{"formula": "Ag9Ge24Te67 glass", "xc": "r2SCAN+rVV10", "remark": "a learned potential made the glass; this method failed its lab check; its conductivities tend to be low", "κ_AF at 100 K [W/(m K)]": 0.141, "κ_AF at 150 K [W/(m K)]": 0.146, "κ_AF at 200 K [W/(m K)]": 0.148, "κ_AF at 250 K [W/(m K)]": 0.149, "κ_AF at 400 K [W/(m K)]": 0.150, "κ_AF at 500 K [W/(m K)]": 0.150}
{"formula": "amorphous Ge33Te67", "xc": "r2SCAN+rVV10", "remark": "a learned potential made the glass; this method failed its lab check; its conductivities tend to be low", "κ_AF at 600 K [W/(m K)]": 0.140}
{"formula": "amorphous Si23As11Se58Te8", "xc": "r2SCAN+rVV10", "remark": "a learned potential made the glass", "dens. [g/cm³]": 3.674, "Young's modulus [GPa]": 11.429, "average coordination number": 2.573, "avg. bond length [angstrom]": 2.353, "energy of formation ΔE_f [eV/atom]": -0.278}
{"formula": "Hf0.54La0.46O1.77 glass", "xc": "r2SCAN+rVV10", "remark": "a learned potential made the glass", "glass-limit thermal conductivity at 300 K from Cahill's formula [W/(m K)]": 0.78, "high-T Cahill-Watson-Pohl minimum thermal conductivity [W/(m K)]": 0.85, "longitudinal sound speed c_L [km s⁻¹]": 4.47, "shear wave velocity [km s⁻¹]": 2.31}